DFT results

Al(dmap)I2 adsorbed on Al/Cu-terminated θ-CuAl2(101), dmap: 1-dimethylamino-2-propoxide; r2SCAN+rVV10//rev-vdW-DF2 (remark: the same calculation in rev-vdW-DF2 missed its lab check; some starts fell apart, so it may be short-lived); ΔE_ads (negative for stable adsorption) -1.70 eV; ΔE_form vs. solid Al and gaseous CH4, H2O, NH3, HI, H2 -0.58 eV